DFT results

1. germanium, Cr_Ge, at the measured lattice, charge -1, spin 3/2, about C3v symmetry, nucleus: Ge with 4 Ge at 2.43 to 2.45 Å, 6.12 Å from the atom with the most spin, mean of 3 alike: DD-PBE0 on HSE06 geometries (remark: may be spin-contaminated; sensitive to the k-mesh; the isotropic part lacks core polarization) isotropic component of the germanium-73 hyperfine tensor -3.84 MHz, ⁷³Ge dipolar hyperfine constant T (A∥ = a_iso + 2T) -0.05 MHz